Calculated properties

| formula | space group | method | result |
|---|---|---|---|
| LaPtAg | Cmcm | Meep, on r²SCAN | wire-grid polarizer extinction ratio at 248 nm 25.3 dB; wire grid polarizer transmission (248 nm) 45 % |
| K2GeF6 | P-3m1 | a calculation of effective masses (r²SCAN on HSE06's structure, without spin-orbit coupling) | electron effective mass for density of states calculations 0.63 m_e; hole DOS mass 35.80 m_e; direction-averaged hole mass 17.69 m_e; minimum interband spacing to the next-higher band over near-edge electron states 3.77 eV; effective electron mass mn* in the direction of lowest mass 0.62 m_e; maximum directional electron effective mass 0.69 m_e |